Relaxed structures from a DFT study of ZrCp(NMe2)3 adsorbed on fluorinated bixbyite Y2O3(111), with 3.1 bridging F per nm²

They can include metastable forms and reference structures, such as a clean host or a free molecule. Learned potentials proposed many of the starting structures, and made any amorphous part.

A slab (C11F12H23N3O66Y48Zr), relaxed in r2SCAN+rVV10 with the first 43 atoms held:
164
Lattice="14.9658 0 0 -7.4829 12.9608 0 0 0 33" pbc="T T F"
F 4.047 0.017 5.001
F 12.923 3.493 5
F 5.474 9.456 5.006
F 0.049 6.609 5.212
F -1.782 9.61 5.212
F 1.732 9.696 5.212
O 3.622 6.319 5.573
O -3.82 6.661 5.574
O 0.197 12.935 5.573
O 10.936 0.109 5.799
O 9.258 3.16 5.781
O 2.113 3.43 5.799
O 5.593 3.358 5.781
O 7.597 6.435 5.781
O 9.4 9.412 5.8
Y -1.974 5.538 6.064
Y 3.67 8.479 6.064
Y -1.698 11.896 6.064
Y 3.773 2.04 6.223
Y 7.346 2.067 6.154
Y 11.31 2.242 6.223
Y 9.499 5.325 6.154
Y 5.602 5.561 6.154
Y 7.366 8.671 6.223
Y 0 8.637 6.348
Y 1.764 5.469 6.401
Y -3.626 8.694 6.401
Y 1.86 11.75 6.401
Y 0.272 2.369 6.498
Y -5.563 11.536 6.499
Y 5.291 12.004 6.497
O 1.866 0.789 6.745
O 13.347 1.215 6.743
O 7.237 10.947 6.746
O 5.519 0.789 7.097
O 11.52 4.381 7.097
O -0.263 4.499 7.071
O 5.409 7.783 7.095
O 3.713 10.479 7.072
O -3.451 10.934 7.072
O -1.658 7.551 7.281
O 1.77 7.746 7.28
O -0.112 10.617 7.281
O 7.593 2.301 8.317
O 5.697 5.214 8.314
O 9.166 5.383 8.304
O 11.02 1.934 8.484
O 3.661 2.439 8.471
O 7.762 8.582 8.454
O 2.057 5.153 8.617
O -4.039 8.606 8.607
O 1.992 12.16 8.634
O 0.252 2.147 8.705
O -5.759 11.67 8.71
O 5.5 12.098 8.707
Y 2.114 0.939 9.073
Y 13.097 1.363 9.076
Y 7.23 10.655 9.089
Y 5.644 1.333 9.207
Y 10.967 4.18 9.196
Y 5.828 7.402 9.184
Y 0.019 4.332 9.277
Y -3.748 10.787 9.278
Y 3.729 10.796 9.281
Y 7.487 4.301 9.382
Y 9.334 7.295 9.448
Y 9.118 1.22 9.545
Y 3.981 4.422 9.491
Y 1.866 7.305 9.504
Y -2.113 7.677 9.499
Y 0.22 10.956 9.525
O 4.008 0.011 9.949
O -0.227 6.491 9.873
O 1.966 9.535 9.889
O -1.758 9.903 9.872
O -2.01 3.49 9.952
O 5.483 9.451 9.989
O 7.204 0.062 10.218
O 11.304 6.193 10.172
O 3.914 6.7 10.156
O 7.411 6.344 10.347
O 9.256 3.381 10.435
O 5.836 3.19 10.467
O 13.207 0.859 11.294
O 1.634 1.109 11.31
O 7.605 10.983 11.327
O 0.299 4.144 11.488
O -4.089 10.654 11.475
O 3.8 11.16 11.47
O 3.445 4.263 11.593
O 9.46 7.845 11.553
O 9.455 0.85 11.706
O 1.619 7.488 11.83
O -1.85 7.796 11.815
O 0.177 10.62 11.874
Y -1.712 3.179 12.135
Y -0.212 6.261 12.112
Y 2.186 9.681 12.132
Y -2.005 9.999 12.089
Y -3.912 12.906 12.13
Y 5.624 9.863 12.187
Y 7.478 12.959 12.244
Y 3.622 6.457 12.368
Y -3.741 6.582 12.385
Y 11.326 0.148 12.509
Y 1.946 3.092 12.55
Y 7.644 6.597 12.49
Y 9.175 9.723 12.537
Y 0.071 12.805 12.547
Y 5.409 3.388 12.644
O -1.99 12.144 12.629
Y 9.402 3.057 12.662
O 5.668 5.592 12.704
O -2.066 5.2 12.818
O 4.008 8.587 12.823
O 11.423 2.344 12.896
O 9.391 5.29 12.919
O 3.781 1.95 13.073
O 7.284 8.688 13.058
O 7.356 2.173 13.349
F -0.054 2.033 13.392
F 5.741 11.916 13.402
F -5.7 11.993 13.394
F 1.853 5.227 13.55
F -3.883 8.753 13.529
F 2.124 11.76 13.501
H 6.256 5.798 14.84
H -2.496 12.16 14.756
H 11.178 1.378 14.877
H 7.728 4.821 14.873
H -0.244 10.882 14.93
H 9.656 0.459 15.042
H 5 0.925 14.984
N 6.913 0.001 15.116
N 5.929 3.734 15.126
H 11.19 3.803 15.138
H 4.041 4.692 15.077
N 9.477 2.573 15.196
C 6.732 4.939 15.329
C -2.016 12.954 15.337
C 10.212 1.33 15.406
Zr 7.367 2.104 15.51
H 4.019 2.998 15.592
C -0.015 11.718 15.618
C 10.275 3.67 15.732
C 4.591 3.926 15.655
H 9.722 4.61 15.701
H 1.07 11.762 15.709
H 6.884 5.196 16.385
H -2.264 12.807 16.396
H 10.451 1.152 16.462
H -0.436 11.426 16.589
H 4.572 4.271 16.699
H 10.582 3.479 16.771
H 5.009 1.73 17.768
C 6.073 1.908 17.81
C 7.086 0.928 17.887
C 8.087 2.976 17.935
C 6.7 3.169 17.874
H 6.197 4.12 17.898
H -0.55 12.824 17.916
C 8.327 1.58 17.951
H 8.829 3.756 18.005
H 9.285 1.099 18.058

A slab (C11F12H23N3O66Y48Zr), relaxed in r2SCAN+rVV10 with the first 43 atoms held:
164
Lattice="14.9658 0 0 -7.4829 12.9608 0 0 0 33" pbc="T T F"
F 4.047 0.017 5.001
F 12.923 3.493 5
F 5.474 9.456 5.006
F 0.049 6.609 5.212
F -1.782 9.61 5.212
F 1.732 9.696 5.212
O 3.622 6.319 5.573
O -3.82 6.661 5.574
O 0.197 12.935 5.573
O 10.936 0.109 5.799
O 9.258 3.16 5.781
O 2.113 3.43 5.799
O 5.593 3.358 5.781
O 7.597 6.435 5.781
O 9.4 9.412 5.8
Y -1.974 5.538 6.064
Y 3.67 8.479 6.064
Y -1.698 11.896 6.064
Y 3.773 2.04 6.223
Y 7.346 2.067 6.154
Y 11.31 2.242 6.223
Y 9.499 5.325 6.154
Y 5.602 5.561 6.154
Y 7.366 8.671 6.223
Y 0 8.637 6.348
Y 1.764 5.469 6.401
Y -3.626 8.694 6.401
Y 1.86 11.75 6.401
Y 0.272 2.369 6.498
Y -5.563 11.536 6.499
Y 5.291 12.004 6.497
O 1.866 0.789 6.745
O 13.347 1.215 6.743
O 7.237 10.947 6.746
O 5.519 0.789 7.097
O 11.52 4.381 7.097
O -0.263 4.499 7.071
O 5.409 7.783 7.095
O 3.713 10.479 7.072
O -3.451 10.934 7.072
O -1.658 7.551 7.281
O 1.77 7.746 7.28
O -0.112 10.617 7.281
O 7.606 2.303 8.308
O 5.711 5.234 8.295
O 9.167 5.396 8.302
O 3.651 2.427 8.449
O 11.035 1.942 8.47
O 7.759 8.575 8.456
O 2.031 5.155 8.614
O -4.047 8.613 8.613
O 2.006 12.151 8.631
O 0.25 2.141 8.72
O -5.749 11.672 8.713
O 5.497 12.1 8.722
Y 2.128 0.936 9.081
Y 13.092 1.36 9.094
Y 7.233 10.653 9.082
Y 5.645 1.336 9.183
Y 10.992 4.2 9.186
Y 5.826 7.403 9.182
Y 0.01 4.321 9.298
Y 7.488 4.306 9.347
Y -3.741 10.791 9.293
Y 3.721 10.794 9.32
Y 3.969 4.429 9.435
Y 9.151 1.208 9.516
Y 1.871 7.297 9.516
Y 9.326 7.298 9.455
Y -2.125 7.695 9.499
Y 0.243 10.947 9.524
O -0.247 6.49 9.876
O 1.972 9.506 9.9
O -1.747 9.914 9.868
O 4.037 0.009 9.987
O 12.943 3.482 9.999
O 5.481 9.456 9.982
O 7.208 0.078 10.179
O 11.302 6.205 10.172
O 3.929 6.688 10.163
O 5.773 3.238 10.343
O 9.291 3.384 10.391
O 7.382 6.322 10.378
O 13.19 0.884 11.334
O 1.678 1.115 11.307
O 7.638 10.966 11.297
O 0.276 4.15 11.535
O 3.438 4.255 11.525
O 9.442 7.839 11.549
O -4.036 10.65 11.514
O 9.567 0.814 11.65
O 3.781 11.123 11.556
O -1.875 7.823 11.823
O 0.199 10.681 11.809
O 1.62 7.421 11.857
Y -0.266 6.27 12.092
Y -1.936 10.035 12.095
Y 0.034 0 12.194
Y -1.75 3.163 12.204
Y 2.154 9.617 12.207
Y 5.628 9.841 12.171
Y -3.867 12.899 12.187
Y 3.647 6.404 12.392
Y -3.77 6.593 12.4
Y 0.058 12.936 12.447
Y 1.972 3.092 12.549
Y 9.374 3.053 12.53
Y 5.434 3.345 12.486
Y 7.628 6.572 12.526
Y 9.181 9.711 12.539
Y 11.383 0.132 12.623
O 7.324 2.243 12.792
O -2.099 5.204 12.822
O 4.039 8.536 12.816
O -1.962 12.146 12.844
O 9.381 5.269 12.907
O 5.694 5.502 12.892
O 3.816 1.964 13.064
O 11.383 2.307 13.097
O 7.289 8.68 13.072
F 5.868 11.895 13.322
F -0.04 2.011 13.391
F -5.696 11.999 13.387
F 2.009 11.815 13.512
F 2.049 5.134 13.639
F -3.981 8.662 13.596
H -0.448 8.744 13.893
H 1.595 7.438 14.545
H -0.581 10.416 14.503
C -0.126 9.433 14.701
N 1.327 9.527 14.769
H 9.639 1.257 14.855
H 8.133 2.192 14.905
N 7.854 0.122 15.139
H 6.016 1.149 15.071
C 1.86 8.25 15.238
H 4.045 10.067 15.22
H 5.544 10.969 15.176
C 8.657 1.332 15.343
H 2.949 8.28 15.284
N 3.815 12.169 15.45
H 12.973 0.487 15.514
H -0.581 9.039 15.621
Zr 1.774 11.511 15.642
H -1.586 12.43 15.558
C 6.512 0.363 15.656
C 4.565 10.931 15.659
C 12.024 0.318 16.043
H 11.451 1.245 15.985
H 1.473 7.957 16.224
H 8.839 1.565 16.404
H 6.52 0.684 16.709
H 4.738 10.724 16.726
H 12.287 0.14 17.098
H 0.427 9.168 17.484
H -0.795 11.532 17.63
C 0.909 10.116 17.657
C 0.263 11.359 17.738
H 3.05 9.548 17.848
C 2.292 10.317 17.855
C 1.247 12.341 18.01
C 2.497 11.695 18.091
H 8.55 0.434 18.157
H 3.442 12.169 18.301

A slab (C11F12H23N3O66Y48Zr), relaxed in r2SCAN+rVV10 with the first 43 atoms held:
164
Lattice="14.9658 0 0 -7.4829 12.9608 0 0 0 33" pbc="T T F"
F 4.047 0.017 5.001
F 12.923 3.493 5
F 5.474 9.456 5.006
F 0.049 6.609 5.212
F -1.782 9.61 5.212
F 1.732 9.696 5.212
O 3.622 6.319 5.573
O -3.82 6.661 5.574
O 0.197 12.935 5.573
O 10.936 0.109 5.799
O 9.258 3.16 5.781
O 2.113 3.43 5.799
O 5.593 3.358 5.781
O 7.597 6.435 5.781
O 9.4 9.412 5.8
Y -1.974 5.538 6.064
Y 3.67 8.479 6.064
Y -1.698 11.896 6.064
Y 3.773 2.04 6.223
Y 7.346 2.067 6.154
Y 11.31 2.242 6.223
Y 9.499 5.325 6.154
Y 5.602 5.561 6.154
Y 7.366 8.671 6.223
Y 0 8.637 6.348
Y 1.764 5.469 6.401
Y -3.626 8.694 6.401
Y 1.86 11.75 6.401
Y 0.272 2.369 6.498
Y -5.563 11.536 6.499
Y 5.291 12.004 6.497
O 1.866 0.789 6.745
O 13.347 1.215 6.743
O 7.237 10.947 6.746
O 5.519 0.789 7.097
O 11.52 4.381 7.097
O -0.263 4.499 7.071
O 5.409 7.783 7.095
O 3.713 10.479 7.072
O -3.451 10.934 7.072
O -1.658 7.551 7.281
O 1.77 7.746 7.28
O -0.112 10.617 7.281
O 7.613 2.311 8.299
O 5.726 5.216 8.284
O 9.158 5.377 8.292
O 3.652 2.415 8.445
O 7.74 8.594 8.445
O 11.053 1.942 8.472
O 2.021 5.122 8.614
O -4.05 8.636 8.607
O 2.023 12.156 8.636
O 0.252 2.155 8.733
O -5.739 11.657 8.729
O 5.476 12.105 8.748
Y 2.127 0.921 9.088
Y 13.108 1.377 9.098
Y 7.228 10.653 9.099
Y 5.62 1.356 9.158
Y 10.989 4.207 9.197
Y 5.813 7.405 9.174
Y -0.012 4.344 9.346
Y -3.717 10.777 9.342
Y 3.707 10.771 9.334
Y 7.503 4.306 9.366
Y 3.986 4.42 9.417
Y 9.308 7.305 9.408
Y 9.171 1.248 9.492
Y 1.877 7.223 9.487
Y -2.157 7.702 9.489
Y 0.27 10.966 9.493
O -0.285 6.517 9.895
O 1.937 9.449 9.89
O -1.677 9.93 9.911
O 5.45 9.461 10.01
O -3.43 12.954 9.999
O 7.205 0.119 10.11
O 12.94 3.482 10.06
O 11.259 6.208 10.117
O 3.955 6.652 10.129
O 7.364 6.334 10.336
O 5.799 3.217 10.363
O 9.304 3.362 10.403
O 1.686 1.067 11.294
O 7.607 10.974 11.303
O 13.197 0.934 11.356
O 3.459 4.218 11.486
O 9.387 7.886 11.469
O 0.256 4.225 11.615
O -3.969 10.594 11.59
O 3.648 11.083 11.622
O 9.558 0.839 11.672
O 1.694 7.228 11.736
O -2.065 7.838 11.745
O 0.361 10.88 11.789
Y 2.023 9.392 12.13
Y -0.354 6.456 12.152
Y 5.556 9.821 12.214
Y -1.728 10.004 12.161
Y -3.86 12.847 12.201
Y -7.439 12.942 12.208
Y 7.449 0.084 12.262
Y -1.675 3.221 12.283
Y 11.105 6.615 12.346
Y 3.664 6.336 12.389
Y 11.423 0.135 12.476
Y 2 3.088 12.538
Y 5.43 3.33 12.505
Y 7.581 6.598 12.472
Y 9.337 3.087 12.637
Y 9.164 9.695 12.55
O 9.3 5.287 12.72
O -2.159 5.235 12.832
O 3.956 8.496 12.819
O -1.918 12.145 12.835
O 7.33 2.248 12.893
O 5.709 5.475 12.872
O 3.825 1.929 13.039
O 7.235 8.689 13.052
F -0.001 8.651 13.247
F 0.056 2.019 13.295
F 5.822 11.883 13.342
O 11.383 2.256 13.376
F -5.711 11.988 13.397
F 2.301 5.005 13.737
F -4.306 8.425 13.734
H 1.452 11.957 14.049
H 8.779 0.74 14.494
H 3.595 10.769 14.645
H 11.462 4.62 14.699
C 1.773 12.745 14.766
N 3.225 12.861 14.811
H 10.015 5.589 14.912
N 9.704 3.514 15.135
H 7.888 4.57 15.172
C 10.542 4.705 15.291
C 3.758 11.608 15.345
H 0.099 1.428 15.413
H -0.06 3.856 15.358
Zr 11.224 1.998 15.528
N 13.272 2.533 15.51
H 4.831 11.676 15.509
H 13.622 0.452 15.637
H -1.628 4.636 15.58
H 7.767 2.88 15.663
C 8.4 3.766 15.725
H 1.336 12.446 15.728
C 14.091 1.406 15.912
C -1.034 3.768 15.867
H 10.807 4.911 16.339
H 3.282 11.318 16.289
H 8.457 4.088 16.775
H -0.82 3.839 16.948
H -0.685 1.382 16.998
H 2.39 12.595 17.519
C 10.346 0.594 17.645
H 8.619 1.972 17.611
C 9.683 1.824 17.699
C 11.728 0.818 17.833
H 12.493 0.058 17.865
C 10.655 2.826 17.951
C 11.91 2.201 18.052
H 10.458 3.877 18.096
H 12.847 2.694 18.255

A slab (C11F12H23N3O66Y48Zr), relaxed in r2SCAN+rVV10 with the first 43 atoms held:
164
Lattice="14.9658 0 0 -7.4829 12.9608 0 0 0 33" pbc="T T F"
F 4.047 0.017 5.001
F 12.923 3.493 5
F 5.474 9.456 5.006
F 0.049 6.609 5.212
F -1.782 9.61 5.212
F 1.732 9.696 5.212
O 3.622 6.319 5.573
O -3.82 6.661 5.574
O 0.197 12.935 5.573
O 10.936 0.109 5.799
O 9.258 3.16 5.781
O 2.113 3.43 5.799
O 5.593 3.358 5.781
O 7.597 6.435 5.781
O 9.4 9.412 5.8
Y -1.974 5.538 6.064
Y 3.67 8.479 6.064
Y -1.698 11.896 6.064
Y 3.773 2.04 6.223
Y 7.346 2.067 6.154
Y 11.31 2.242 6.223
Y 9.499 5.325 6.154
Y 5.602 5.561 6.154
Y 7.366 8.671 6.223
Y 0 8.637 6.348
Y 1.764 5.469 6.401
Y -3.626 8.694 6.401
Y 1.86 11.75 6.401
Y 0.272 2.369 6.498
Y -5.563 11.536 6.499
Y 5.291 12.004 6.497
O 1.866 0.789 6.745
O 13.347 1.215 6.743
O 7.237 10.947 6.746
O 5.519 0.789 7.097
O 11.52 4.381 7.097
O -0.263 4.499 7.071
O 5.409 7.783 7.095
O 3.713 10.479 7.072
O -3.451 10.934 7.072
O -1.658 7.551 7.281
O 1.77 7.746 7.28
O -0.112 10.617 7.281
O 7.6 2.293 8.307
O 5.709 5.226 8.293
O 9.167 5.395 8.302
O 3.653 2.419 8.45
O 11.034 1.941 8.478
O 7.761 8.577 8.457
O 2.04 5.154 8.609
O -4.047 8.609 8.612
O 2.003 12.146 8.633
O 0.251 2.15 8.714
O -5.753 11.67 8.71
O 5.501 12.107 8.719
Y 2.114 0.936 9.078
Y 13.099 1.364 9.095
Y 7.235 10.659 9.08
Y 5.644 1.316 9.189
Y 10.986 4.195 9.188
Y 5.823 7.406 9.183
Y 0.021 4.335 9.29
Y 7.481 4.304 9.339
Y -3.747 10.789 9.287
Y 3.73 10.807 9.32
Y 3.975 4.412 9.433
Y 9.142 1.202 9.515
Y 1.884 7.297 9.516
Y 9.324 7.297 9.458
Y -2.126 7.694 9.498
Y 0.251 10.931 9.533
O -0.236 6.51 9.872
O 1.994 9.507 9.916
O -1.748 9.916 9.869
O 4.012 0.008 9.966
O -2.007 3.498 9.971
O 5.487 9.469 9.965
O 3.93 6.661 10.144
O 7.211 0.049 10.185
O 11.302 6.201 10.177
O 5.798 3.208 10.369
O 9.265 3.385 10.383
O 7.377 6.322 10.375
O 13.206 0.887 11.336
O 1.639 1.105 11.313
O 7.617 10.98 11.315
O 0.301 4.179 11.523
O 3.452 4.223 11.518
O -4.061 10.643 11.5
O 9.439 7.837 11.553
O 3.789 11.142 11.561
O 9.529 0.822 11.651
O -1.877 7.834 11.825
O 1.636 7.423 11.876
O 0.209 10.628 11.854
Y -0.258 6.297 12.091
Y -1.955 10.04 12.087
Y 0.003 0.001 12.245
Y -1.723 3.197 12.163
Y 2.212 9.614 12.205
Y 5.648 9.867 12.153
Y -3.917 12.901 12.155
Y 3.664 6.36 12.368
Y -3.768 6.592 12.402
Y 9.342 3.071 12.521
Y 5.45 3.294 12.518
Y 7.617 6.572 12.526
Y 9.176 9.708 12.548
Y 0.055 12.899 12.468
Y 11.351 0.197 12.621
Y 1.971 3.093 12.552
O 4.093 8.48 12.672
O -1.993 12.192 12.707
O -2.078 5.227 12.828
O 7.34 2.186 12.937
O 11.383 2.402 12.933
O 9.374 5.281 12.911
O 5.707 5.458 12.895
O 3.794 1.948 13.07
O 7.283 8.681 13.077
F -0.049 2.038 13.401
F 5.8 11.884 13.413
F -5.707 11.985 13.405
F 2.025 11.822 13.527
F -3.973 8.682 13.592
F 2.089 5.119 13.65
H -0.192 10.135 14.454
H -1.76 10.965 14.627
H 2.212 7.63 14.741
H 4.431 9.015 14.706
H 9.024 1.429 14.949
H 10.503 2.417 14.949
H 5.597 0.284 15.08
N 2.47 9.698 15.12
C -0.763 10.84 15.072
N -0.096 12.142 15.123
N 10.841 0.354 15.231
H 12.694 1.369 15.213
H 4.346 10.686 15.254
C 10.014 1.553 15.417
H 0.802 8.446 15.433
C 3.906 9.685 15.397
C 1.895 8.408 15.451
C 6.475 0.148 15.725
Zr 1.94 11.695 15.698
C 12.166 0.596 15.791
H 6.959 1.12 15.83
H 5.288 12.649 15.762
H -0.915 10.379 16.059
H 2.196 8.048 16.447
H 4.125 9.368 16.428
H 9.844 1.804 16.474
H -1.365 12.789 16.716
H 12.137 0.955 16.83
H 7.942 0.465 18.006
H 2.055 9.394 17.954
C 1.987 10.47 17.96
H -0.206 10.827 17.952
H 4.123 11.113 18.006
C 0.797 11.223 17.954
C 3.075 11.372 17.99
C 1.146 12.594 17.991
C 2.548 12.679 18.028
H 10.605 0.628 18.084

A slab (C11F12H23N3O66Y48Zr), relaxed in r2SCAN+rVV10 with the first 43 atoms held:
164
Lattice="14.9658 0 0 -7.4829 12.9608 0 0 0 33" pbc="T T F"
F 4.047 0.017 5.001
F 12.923 3.493 5
F 5.474 9.456 5.006
F 0.049 6.609 5.212
F -1.782 9.61 5.212
F 1.732 9.696 5.212
O 3.622 6.319 5.573
O -3.82 6.661 5.574
O 0.197 12.935 5.573
O 10.936 0.109 5.799
O 9.258 3.16 5.781
O 2.113 3.43 5.799
O 5.593 3.358 5.781
O 7.597 6.435 5.781
O 9.4 9.412 5.8
Y -1.974 5.538 6.064
Y 3.67 8.479 6.064
Y -1.698 11.896 6.064
Y 3.773 2.04 6.223
Y 7.346 2.067 6.154
Y 11.31 2.242 6.223
Y 9.499 5.325 6.154
Y 5.602 5.561 6.154
Y 7.366 8.671 6.223
Y 0 8.637 6.348
Y 1.764 5.469 6.401
Y -3.626 8.694 6.401
Y 1.86 11.75 6.401
Y 0.272 2.369 6.498
Y -5.563 11.536 6.499
Y 5.291 12.004 6.497
O 1.866 0.789 6.745
O 13.347 1.215 6.743
O 7.237 10.947 6.746
O 5.519 0.789 7.097
O 11.52 4.381 7.097
O -0.263 4.499 7.071
O 5.409 7.783 7.095
O 3.713 10.479 7.072
O -3.451 10.934 7.072
O -1.658 7.551 7.281
O 1.77 7.746 7.28
O -0.112 10.617 7.281
O 7.58 2.305 8.303
O 5.691 5.235 8.291
O 9.159 5.391 8.288
O 7.749 8.578 8.447
O 11.033 1.944 8.458
O 3.641 2.407 8.467
O 2.025 5.158 8.614
O -4.041 8.629 8.621
O 1.996 12.162 8.617
O 0.261 2.134 8.729
O -5.733 11.66 8.735
O 5.499 12.104 8.712
Y 2.132 0.918 9.123
Y 13.091 1.367 9.078
Y 7.229 10.65 9.081
Y 5.627 1.328 9.202
Y 10.995 4.21 9.178
Y 5.813 7.405 9.182
Y 0.006 4.321 9.298
Y 7.479 4.311 9.334
Y -3.716 10.788 9.342
Y 3.728 10.8 9.288
Y 3.958 4.427 9.436
Y 9.321 7.301 9.42
Y 9.135 1.227 9.476
Y 1.858 7.295 9.512
Y -2.123 7.701 9.506
Y 0.229 10.973 9.516
O -0.252 6.486 9.89
O 1.969 9.52 9.885
O -1.72 9.904 9.875
O 12.944 3.484 9.986
O 5.469 9.454 9.974
O -3.435 12.954 10.095
O 7.19 0.086 10.21
O 11.295 6.21 10.153
O 3.912 6.689 10.167
O 5.759 3.247 10.326
O 9.293 3.399 10.354
O 7.37 6.318 10.36
O 13.166 0.89 11.3
O 7.581 10.97 11.293
O 1.678 1.087 11.356
O 0.278 4.14 11.53
O 3.434 4.252 11.534
O 9.416 7.858 11.485
O 3.785 11.135 11.494
O 9.567 0.846 11.582
O -3.95 10.627 11.632
O 1.605 7.454 11.837
O -1.893 7.821 11.843
O 0.232 10.742 11.806
Y -0.262 6.263 12.112
Y 2.179 9.662 12.117
Y 14.941 0 12.193
Y -1.755 3.166 12.193
Y 5.61 9.855 12.175
Y -1.835 9.992 12.179
Y 3.621 6.42 12.394
Y -3.801 6.583 12.384
Y -3.881 12.847 12.351
Y 7.663 0.013 12.49
Y 11.347 0.153 12.534
Y 1.966 3.081 12.54
Y 9.392 3.092 12.492
Y 5.448 3.36 12.461
Y 7.612 6.578 12.504
Y 9.147 9.688 12.53
O 7.376 2.275 12.686
O -2.114 5.201 12.796
O 3.999 8.559 12.804
O 9.364 5.282 12.872
O 5.679 5.512 12.874
O 7.258 8.674 13.043
O 3.844 1.953 13.054
O 11.377 2.308 13.064
O -1.884 12.076 13.214
F -5.812 11.984 13.29
F -0.06 2.015 13.382
F 5.761 11.903 13.385
F 2.121 11.925 13.53
F 1.978 5.168 13.594
F -4.298 8.44 13.696
H 0.604 8.738 13.919
H 0.792 10.46 14.402
H -1.539 7.583 14.468
C 0.28 9.521 14.639
N -1.171 9.667 14.624
H 5.376 1.37 14.653
H 6.763 2.43 14.86
N 7.216 0.378 15.025
C 6.302 1.504 15.226
H 8.972 1.535 15.169
C -1.731 8.427 15.155
H -5.583 11.033 15.205
H 1.986 0.528 15.296
H -2.81 8.488 15.262
H -4.089 10.103 15.319
Zr -1.724 11.727 15.344
N -3.825 12.206 15.276
H 3.534 1.329 15.577
H 0.661 9.178 15.61
H 1.673 12.804 15.647
C 8.473 0.69 15.681
C -4.581 11.022 15.653
C 2.97 0.42 15.779
H -1.293 8.147 16.12
H 6.046 1.662 16.283
H 8.345 1.006 16.726
H -4.737 10.947 16.74
H 2.774 0.361 16.862
H -0.336 9.392 17.334
C -0.849 10.329 17.468
H 0.821 11.776 17.491
H -2.975 9.703 17.624
C -2.241 10.493 17.628
C -0.237 11.584 17.554
C -1.253 12.541 17.807
C -2.483 11.864 17.865
H 6.38 0.632 17.985
H -3.441 12.313 18.067
